Simulation summary

Pt5NiP (P4/mmm), Sb substituting for P, 1 in 4 by vdW-DF3-opt1 (remark: not the ground state; doubtful) → DOS near E_F (about ±0.4 eV) 1.135 states/eV per atom
SrPt2Si (P6222, No. 180), (11-20) slab, film 7.2 angstroms in thickness by r2SCAN meta-GGA → average distance from each atom to its closest neighbor 2.486 Å, film thickness measured between the outermost atomic centers 6.255 Å, minimum distance between any two atoms 2.262 Å
YSc2Pd4In (R-3m, No. 166), (10-10) slab, film 5.4 angstroms in thickness by MACE-MPA-0 (machine-learned potential) → γ_surf 1.05 J/m²
CaCu4Zn2 (I4/mmm, No. 139) by r2SCAN meta-GGA → DOS near E_F (about ±0.4 eV) 0.346 states/eV per atom
FeB-type HfSi (Pnma) by optB88-vdW → DOS near E_F (about ±0.4 eV) 0.266 states/eV per atom
L21 ZrPd2In, (110) slab, film 6.9 angstroms in thickness by PBEsol+DMFT → highest long-lived on-site d-electron moment in the paramagnetic (PM) phase 0.010 μ_B, maximum short-time (τ = 0) d-shell moment 0.786 μ_B, quasiparticle mass enhancement 1.010
Y3PbC (Pm-3m, No. 221) by DFT-LDA → DOS near E_F (about ±0.4 eV) 0.449 states/eV per atom
SrAgZn2In (Imm2), (100) surface, 8.7 Å film by r2SCAN meta-GGA → work function Φ 3.42 eV